Compound & Case & Method & Remark & Result \\
\hline
freestanding HfO2 membrane with (001) faces and 6 cation layers, derived from the polar oIII polymorph (Pca2_1) & polar axis c, 1×2 cell, with 2 × (OH⁻ added on the positive face and H⁺ added on the negative face), doped with 1 La for Hf and 1 interstitial H per 52 Å² cell, dopants in the outermost cation layer at the polarization's negative face & r²SCAN on r²SCAN+rVV10 geometries & not checked against measurements & E_sol vs. La2O3 (hexagonal, consumed), H2O (consumed) and HfO2 (monoclinic, released) -2.276 eV per La \\
bimolecular gas-phase insertion step SiCl2 + RhCl(CO)2 → Rh(SiCl3)(CO)2 & - & r²SCAN-D4//ωB97X-D3(BJ) & the same calculation in ωB97M-V missed its lab check on transition metals' reaction enthalpies & molar reaction enthalpy Δ_rH at T = 298 K -229.8 kJ/mol \\